amorphous InGaZnO4 cooled from the melt at 3 K/ps, O atom (bonded to 1 In, 1 Ga and 2 Zn; 2.91 Å from the defect) at an O vacancy (charge 0; the missing O was bonded to 3 In and 1 Zn; nearest metals In at 1.4 Å, In at 2.0 Å, In at 2.7 Å, Zn at 2.7 Å and Ga at 3.1 Å) by r²SCAN (remark: such values missed their lab check; a learned potential made the glass; it may ionize in a larger cell; the sign means little, as η is near 1) -> ¹⁷O C_Q -2.34 MHz, asymmetry parameter η of the electric field gradient tensor 0.99